DFT results

## RuAl (space group Pm-3m), free-standing 1.56 nm diameter [111] nanowire, 74 atoms per repeat, as Al37Ru37
RPBE on rescaled r2SCAN geometries results
remark: functionals differ widely on its moments
density of states at the Fermi level: 0.984 states/(eV atom)

## TaN (space group P-6m2), suspended 0.75 nm diameter [2-1-10]-oriented nanowire, 12 atoms per repeat, as Ta6N6
DFT-r2SCAN results
remark: magnetic here, unlike the bulk, perhaps spuriously; functionals differ widely on its moments
density of states at the Fermi level: 0.323 states/(eV atom)